Simulation summary

Calculations on the gas-phase dissociative ionization e⁻ + Si(OMe)3(OEt) → Si(OMe)3 + OEt⁺ (rearranged) + 2 e⁻ with PBE0-D3(BJ)//ωB97X-D3(BJ) (remark: not checked against measurements) yield a thermochemical threshold Eth(0 K) of 11.41 eV.
Calculations on the reaction Ir(cod)* → Ir(cyclo[CCH2CH2CHCHCH2CH2CH])* + H* on Si-terminated IrSi(011) (axes b < a < c) (cod: 1,5-cyclooctadiene) with rev-vdW-DF2 (remark: this method puts whole depositions too far uphill) yield a reaction energy at infinite separation of the adsorbed species of 0.27 eV.
Calculations on an O atom (bonded to 2 In and 2 Ga; 3.17 Å from the defect) at an O vacancy holding two H (charge +2; as one H on metal and a hydroxyl; the missing O was bonded to 4 In; nearest metals In at 2.1 Å, In at 2.2 Å, In at 2.3 Å, In at 2.6 Å and In at 3.6 Å) in amorphous In-Ga oxide (In:Ga = 2:1) with r2SCAN (remark: such values missed their lab check; a learned potential made the glass) yield a ¹⁷O QCC (C_Q) of -1.94 MHz and a ηQ of 0.41.
Calculations on a surface Si atom (bonded to O and 2 Si, and to F of the adsorbate; 1.5 Å below the adsorbate-free surface's top heavy atom) beside reacted XeF2 (split into Xe (with no bond to the surface) and 2 × F (on Si)) on OH- and H-passivated Si(100)-2×1 (one of each per dimer, OH lining one side of the row and H the other) (coverage 0.85 × 10¹⁴ cm⁻²) with r²SCAN ΔSCF on r²SCAN+rVV10 geometries (remark: its lab check passed, but had no case like this; other products may be lower) yield a Si 2p3/2 core-level binding energy (CLBE, from the surface's pre-adsorption vacuum level, aligned to one measured peak) of 105.65 eV, a binding energy offset of the silicon 2p3/2 photoemission peak from the substrate's own peak of 2.08 eV, an initial-state term of ΔEB(Si 2p3/2) relative to the substrate line of 1.26 eV and a relaxation contribution to the Si 2p3/2 chemical shift with respect to the substrate peak of 0.82 eV.
Calculations on the bimolecular surface reaction of Al(CH3)3 and MoO2Cl2 adsorbates to Al(CH3)3Cl and MoO2Cl adsorbates on the (321) face of molybdenum with rev-vdW-DF2 (remark: this method puts whole depositions too far uphill) yield a reaction energy at infinite separation of the adsorbed species of 0.66 eV.
With r2SCAN, we obtain for molecular O2 trapped interstitially in an amorphous In/Ga/Zn oxide, In:Ga:Zn = 2:1:2 (EF at CBM, vs. O2(g), site bordering a void, molecular O2 with S = 1 for q = 0, one O without metal bonds, the other with O–Zn bond length 2.32 Å) (remark: a learned potential made the glass; not checked against measurements, and a related check on crystals missed; without dispersion; one site in one model; includes a lasting rearrangement of the glass) a charged-state formation energy (q = -1) of 0.36 eV.
With ωB97X-D3(BJ), we obtain for gaseous RuO3F (name: fluorotrioxoruthenium) a highest Hirshfeld-partitioned spin population at a single O center of 0.53 and a Hirshfeld spin density on F of 0.02.
Calculations on the reaction Al-N + NH3 → Al-NH2 + H-N of one molecule with one Al-N bond in a-AlN (at one 1.86 Å bond picked for a low product, with the attacked Al bonded to 4 N, and the leaving N to 4 Al at angles of 94°, 101° and 139° to the bond) with PBE0-D3(BJ) on r²SCAN+rVV10 geometries (remark: barely checked against measurements; a learned potential made the glass; other bonds change too; probably about 0.2 eV too low, to judge by coupled cluster on molecules; the search is unsure in glasses with a metal; next to no barrier is left with zero-point energy; the attacked bond doesn't fully break) yield a transition-state energy above the molecule's lowest state beside the bond of 0.14 eV.
With LAK on r²SCAN geometries, we obtain for an O atom (bonded to 1 In, 1 Ga and 1 Zn; 3.47 Å from the defect) at an O vacancy (charge 0; the missing O was bonded to 1 In, 1 Ga and 1 Zn; nearest metals Ga at 1.5 Å, In at 1.9 Å, Zn at 2.2 Å, Ga at 3.3 Å and Ga at 3.4 Å) in low-density amorphous structure of InGaZnO4 at 4.75 grams per cubic centimetre (remark: such values missed their lab check; a learned potential made the glass) a ¹⁷O QCC (C_Q) of 3.57 MHz.
With r2SCAN, we obtain for compositionally disordered face-centered cubic Cu0.917Mg0.083 an average net atomic charge of Cu from Bader analysis of -0.14 e and an average net atomic charge of Mg from Bader analysis of 1.58 e.
Calculations on polar orthorhombic (Pca21) Hf0.5Zr0.5O2 with Ga on 6.25% of the cation sites and compensating vacancies on 1.56% of the O sites ((001) film at 0% biaxial strain, one quasi-random Hf15Zr15Ga2O63 cell, uniform polarization reversal with the polar and spacer layers swapping roles) with LDA (remark: the same calculation in r2SCAN+rVV10 missed its lab check; real films switch at far lower fields) yield a theoretical intrinsic coercivity from the steepest slope of the polarization-reversal path, forward of 7.6 MV/cm and an Ec,int from the path's maximum slope, backward direction of 5.6 MV/cm.
Calculations on Ca7Tl3N2 (Cmmm, orthorhombic) (geometry optimized at the r²SCAN level, axis convention c < a < b) with r²SCAN + SOC + Boltzmann transport with a constant relaxation time (remark: the same calculation in r2SCAN missed its lab check on Hall coefficients for a constant mean free path; a component's sign depends on the scattering that is assumed; may not be converged; so anisotropic that a polycrystal's value can lie far from the mean) yield an ordinary Hall effect (OHE) coefficient in a weak a-axis magnetic field at 295 K (negative for electrons) of -0.369 ×10⁻¹⁰ m³/C, an ordinary Hall coefficient for B ∥ b and ωcτ ≪ 1 at 295 K (RH < 0 for electrons) of 0.320 ×10⁻¹⁰ m³/C, a 295 K low-field ordinary Hall coefficient (B along c, electrons negative, holes positive) of 14.4 ×10⁻¹⁰ m³/C and a direction-averaged ordinary low-field Hall coefficient RH at 295 K (negative for electrons) of 4.78 ×10⁻¹⁰ m³/C.
With r²SCAN+rVV10 on r²SCAN geometries, we obtain for brittle cleavage along a (111) sheet of Ta solutes occupying Cu lattice sites in Cu (Fm-3m, cubic) (Ta coverage 4.52 atoms nm⁻² or 1 per 4 primitive 1×1 cells, no net cell charge, cleavage through a 2.06 Å interlayer gap) (remark: not checked against measurements) a change in the work of rigid separation from the pure host value, per tantalum atom of 0.13 eV, a critical stress σc for rigid cleavage, estimated at the r²SCAN peak-stress opening of 24.8 GPa and a relative change in maximum cleavage stress with respect to the pristine crystal, estimated at the separation where the r²SCAN traction peaks of 3.2 %.
Calculations on tin in place of indium plus added hydrogen close to where amorphous Al2O3 meets the (001) surface of bixbyite-phase In2O3 (distance to interface 1: 0.9 Å, bixbyite In2O3 side) with HISS (remark: one site in one model; one charge is only metastable; the same calculation in HSE06 missed its lab check) yield a +2/0 ionization level above the VBM of bixbyite In2O3 of 4.01 eV.
Calculations on a two-atom system of uncharged Mg and Si in free space (lowest-energy state found, zero impact parameter, as a function of c.m. collision energy) with scalar-relativistic Hartree-Fock (remark: not checked against measurements) yield a closest-approach distance at 1000 eV of 0.3665 Å and a closest-approach distance at 3000 eV of 0.2253 Å.
Calculations on orthorhombic Pca2₁ HfO2 ((111) film, ε_biax = -1%, homogeneous ferroelectric switching with a tetragonal intermediate structure) with r2SCAN (remark: the same calculation in r2SCAN+rVV10 missed its lab check; real films switch at far lower fields) yield a theoretical intrinsic coercivity from the steepest slope of the polarization-reversal path, forward of 17.9 MV/cm and an Ec,int from the path's maximum slope, backward direction of 18.4 MV/cm.